Calculated properties

When the reaction O-H* + Hf(MeCp)2Me(OMe) → O-Hf(MeCp)2(OMe)* + CH4 (Hf(MeCp)2Me(OMe) = methoxo(methyl)bis(methylcyclopentadienyl)hafnium) on TiN(111), with a full layer of O in the places of the next N, and H on one O in three (1.62 nm² cell) is calculated with RPBE//r2SCAN+rVV10 (remark: r2SCAN+rVV10 missed its lab check on barriers; a lower path may exist), the activation energy from the adsorbed state is 1.22 eV and the transition-state level, with the zero of energy at the separated reactants is 1.53 eV.

When the reaction O-H* + Si2H6 → O-SiH2(SiH3)* + H2 on amorphous HfO₂ with 6.7 OH/nm² (in-plane cell area 1.19 nm²) is calculated with ωB97M-V//r2SCAN+rVV10 (remark: not checked against measurements; one patch of a glass that a learned potential made), the energy of the adsorbed products relative to the separated reactants is -0.57 eV, the energy of the separated products relative to the separated reactants is -0.44 eV and the by-product desorption energy is 0.13 eV.

We ran transition-state theory on ωB97M-V//r2SCAN+rVV10 on the reaction C4H7O2* + H2 → nPrCOOH + H* at a full inhibitor layer of butanoic acid (bound by nPrCOOH + OH* → C4H7O2* + H2O; 0.7 per nm²) on methylated amorphous SiO₂ with 2.8 Si-CH₃/nm² and 1.4 OH/nm² (model of SiOCH) (at a gas pressure of 10 Pa, in a 1.45 nm² simulation cell) (remark: r2SCAN+rVV10 missed its lab check on layers' densities and losses; one patch of a glass that a learned potential made; the slab may have a lower form) and found that its Arrhenius parameter Ea for the rate constant from the adsorbed state at 250 °C is 1.71 eV, its log10 of the surface reaction rate constant relative to the adsorbed state, k in s⁻¹, T = 250 °C is -7.0, its log10 of the rate constant of the reverse reaction in s⁻¹ at 250 °C is 3.0, its Ea,des of the gaseous product at 250 °C (Arrhenius) is 0.56 eV, its log10(k_des/s⁻¹) of the gaseous product at 250 °C is 11.3 and its log10 of the reactive sticking coefficient at 250 °C is -19.0.

When HfCl4 adsorbed on a full inhibitor layer of (dimethylamino)trimethylsilane (bound by SiMe3(NMe2) + H* → SiC3H9* + C2H7N; 2.8 per nm²) on wurtzite-structure (B4) CoO(0001) with 5.7 bridging OH per nm², standing in for the native oxide of cobalt (in-plane cell area 1.40 nm²) is calculated with optB88-vdW//r2SCAN+rVV10 (remark: not checked against measurements; this method nearly closes the oxide's gap), the molecular adsorption energy (negative if bound) is -0.45 eV.

We ran optB88-vdW//r2SCAN+rVV10 on the reaction [C4H9S]* + LaCp3 → C5H5* + [C4H9S]La(C5H5)2 (LaCp3 = tris(cyclopentadienyl)lanthanum) at a full inhibitor layer of butanethiol (bound by BuSH → C4H9S* + ½ H2; 6.1 per nm²), less one molecule per cell, on bare W(110) (1.48 nm² cell) (remark: not checked against measurements; from a constrained structure, not a true saddle; the reference layer relaxed to a lower form) and found that its transition-state level, with the zero of energy at the separated reactants is 4.01 eV and its activation energy from the adsorbed state is 5.03 eV.

We ran rev-vdW-DF2//r2SCAN+rVV10 on the reaction Ru(EtCp)2 → C14H17Ru* + H* (by C-H scission; Ru(EtCp)2 = bis(ethylcyclopentadienyl)ruthenium) at a full inhibitor layer of aniline (bound by aniline → C6H6N* + H*; 2.7 per nm²) on bare NiSi(010) surface, indexed in Pnma with b as the shortest axis (in-plane cell area 1.13 nm²) (remark: not checked against measurements; the slab has a lower form) and found that its energy of the adsorbed products relative to the separated reactants is -0.48 eV.

When the reaction O-H* + MoCl5 → O-MoCl4* + HCl at a full inhibitor layer of trimethoxy(phenyl)silane (bound by SiPh(OMe)3 + H* → SiC8H11O2* + CH4O; 1.8 per nm²) on amorphous Al2O3 with 7.2 OH per nm² (1.11 nm² cell, gas at 10 Pa) is calculated with transition-state theory on r2SCAN+rVV10 (remark: not checked against measurements; one patch of a glass that a learned potential made; the slab has a lower form; with estimated vibrations), the lg(r_net / s⁻¹) per site, competing pathways excluded, T = 250 °C is -3.1, the lg(r_net / s⁻¹) per site, competing pathways excluded, T = 400 °C is -2.7 and the lg(r_net / s⁻¹) per site, competing pathways excluded, T = 550 °C is -2.4.

When triethylaluminium adsorbed on a full inhibitor layer of butanethiol (bound by BuSH → C4H9S* + ½ H2; 6.1 per nm²) on bare copper(111) (at a gas pressure of 10 Pa, in a 1.48 nm² simulation cell) is calculated with transition-state theory on r2SCAN+rVV10 (remark: not checked against measurements; with estimated vibrations), the common logarithm of the fraction of sites occupied by the intact molecule at equilibrium at 250 °C, disregarding reactions is -9.5.

When the reaction Ru(tmm)(CO)3 → C7H5O3Ru* + H* (by C-H scission; Ru(tmm)(CO)3 = tricarbonyl(trimethylenemethane)ruthenium) at a full inhibitor layer of butanoic acid (bound by nPrCOOH → C4H7O2* + ½ H2; 6.3 per nm²) on bare Ru(0001) (1.57 nm² cell, gas at 10 Pa) is calculated with transition-state theory on r2SCAN+rVV10 (remark: not checked against measurements; from a constrained structure, not a true saddle; the inhibitors move aside, over an unknown barrier; with estimated vibrations), the lg(A/s⁻¹) for the forward reaction of the adsorbed reactant, T = 250 °C is 12.5 and the log10 of the surface reaction rate constant relative to the adsorbed state, k in s⁻¹, T = 250 °C is -55.9.

When H2O adsorbed on a full inhibitor layer of 3-hexyne (bound by hexyne → C6H9* + ½ H2; 3.0 per nm²) on bare platinum(111) (at a gas pressure of 10 Pa, in a 1.67 nm² simulation cell) is calculated with transition-state theory on optB88-vdW//r2SCAN+rVV10 (remark: r2SCAN+rVV10 missed its lab check on layers' densities and losses), the common logarithm of the fraction of sites occupied by the intact molecule at equilibrium at 250 °C, disregarding reactions is -7.4.

When the reaction [C4H9S]* + Hf(NMe2)4 → NMe2* + [C4H9S]Hf(NMe2)3 (Hf(NMe2)4 = tetrakis(dimethylamido)hafnium) at a full inhibitor layer of butanethiol (bound by BuSH + NH2* → C4H9S* + NH3; 3.4 per nm²), less one molecule per cell, on (2×1)-reconstructed Si(100) with each dimer capped by one NH₂ and one H (NH₂ groups all on the same side of the row) (at a gas pressure of 10 Pa, in a 1.18 nm² simulation cell) is calculated with transition-state theory on rev-vdW-DF2//r2SCAN+rVV10 (remark: not checked against measurements; from a constrained structure, not a true saddle; the separated products may be too high; with estimated vibrations), the lg(r_net / s⁻¹) per site, competing pathways excluded, T = 150 °C is -11.1, the lg(r_net / s⁻¹) per site, competing pathways excluded, T = 250 °C is -10.2 and the lg(r_net / s⁻¹) per site, competing pathways excluded, T = 350 °C is -9.7.